Simulation summary

Ag guest atoms at the symmetric (10-13)[1-210] tilt boundary of hcp Ru, 1.5 solutes per nm² of boundary
functional: DFT (PBEsol)
remark: the same calculation in r2SCAN missed its lab check
segregation energy at the most favorable segregation site, referenced to the lowest-energy bulk Ru site (negative means segregation is favorable): -0.71 eV